Compound	Space group	Method	Remark	Energy of formation [eV per atom]
Ti2Cr2C3	C2/m	LDA	doubtful: it includes the strain energy of another functional's geometry	-0.59
Ti2VSi2Ge	Cmmm	HSE06	doubtful: it includes the strain energy of another functional's geometry	-0.47
Ti4C3O	Pm-3m	MACE-MPA-0 (machine-learned potential)	-	-1.33
Sr3Tl6AsP5	Cm	PBEsol	-	-0.37
SnIrMn2Sc3Ge2	Amm2	PET-OMat-S (machine-learned potential)	-	-0.59
WNbS3Se	Pm	optB88-vdW	-	-1.07
TiZrN	Pmmn	HSE06	-	-1.31
HfSe2I2	P-1	vdW-DF	doubtful: it includes the strain energy of another functional's geometry	-1.01
AlFe3Nb2	P63/mmc	HSE06	-	-0.08
Al2InN3	Cm	LDA	doubtful: it includes the strain energy of another functional's geometry	-1.16
InCu4Pd7	P-1	PBEsol	-	-0.18
Ga3Al2PAs4	Cm	TM	doubtful: it includes the strain energy of another functional's geometry	-0.35